DFT results

## amorphous InGaZnO₄ with a low mass density of 5.24 g cm⁻³, Ga atom (bonded to 4 O at 1.78 to 1.92 Å), quenched sample no. 4, free of defects
DFT-r2SCAN results
remark: such values missed their lab check; a learned potential made the glass
quadrupole coupling C_Q of ⁷¹Ga: -26.4 MHz
field-gradient asymmetry η: 0.62